At the SevenNet-0 (machine-learned potential) level, CeNF (R-3m) (on the lattice of ThNF) shows a stiffness matrix element C44 of 44.23 GPa, a Voigt-Reuss-Hill Poisson ratio ν_VRH of 0.192, a longitudinal wave speed c_L in a polycrystal of 3.689 km s⁻¹, a transverse acoustic velocity v_T in polycrystalline form of 2.277 km s⁻¹ and a Debye temperature from elastic constants of 297.9 K. According to SevenNet-0 (machine-learned potential), SnSb3 (R-3m) has a stiffness matrix element C44 of 21.52 GPa, a Voigt-Reuss-Hill Poisson ratio ν_VRH of 0.263, a longitudinal wave speed c_L in a polycrystal of 2.974 km s⁻¹, a transverse acoustic velocity v_T in polycrystalline form of 1.687 km s⁻¹ and a Debye temperature from elastic constants of 175.9 K. According to MACE-MPA-0 (machine-learned potential), Ag5Cu2 (I4/mmm) has a stiffness matrix element C44 of 47.11 GPa, a Voigt-Reuss-Hill Poisson ratio ν_VRH of 0.357, a longitudinal wave speed c_L in a polycrystal of 3.643 km s⁻¹, a transverse acoustic velocity v_T in polycrystalline form of 1.719 km s⁻¹ and a Debye temperature from elastic constants of 227.0 K. According to SevenNet-0+D3(BJ) (machine-learned potential), Ga2SnI6 (R3) has a stiffness matrix element C44 of 4.89 GPa and a Voigt-Reuss-Hill Poisson ratio ν_VRH of 0.327. At the SevenNet-0 (machine-learned potential) level, Cs2InF5 (P4/mmm) shows a stiffness matrix element C44 of 6.45 GPa, a Voigt-Reuss-Hill Poisson ratio ν_VRH of 0.276, a longitudinal wave speed c_L in a polycrystal of 2.688 km s⁻¹, a transverse acoustic velocity v_T in polycrystalline form of 1.496 km s⁻¹ and a Debye temperature from elastic constants of 169.4 K. According to MACE-MPA-0 (machine-learned potential), Be2STe (I-42d) has a stiffness matrix element C44 of 55.12 GPa, a Voigt-Reuss-Hill Poisson ratio ν_VRH of 0.227, a longitudinal wave speed c_L in a polycrystal of 5.776 km s⁻¹, a transverse acoustic velocity v_T in polycrystalline form of 3.433 km s⁻¹ and a Debye temperature from elastic constants of 425.4 K. At the PET-OMat-S (machine-learned potential) level, Zr4FeNi (I422) shows a stiffness matrix element C44 of 24.87 GPa and a Voigt-Reuss-Hill Poisson ratio ν_VRH of 0.406. According to PET-OMAD-S (machine-learned potential), Sr2CaPBi (P4/mmm) has a stiffness matrix element C44 of 18.30 GPa, a Voigt-Reuss-Hill Poisson ratio ν_VRH of 0.223, a longitudinal wave speed c_L in a polycrystal of 3.932 km s⁻¹, a transverse acoustic velocity v_T in polycrystalline form of 2.348 km s⁻¹ and a Debye temperature from elastic constants of 236.8 K.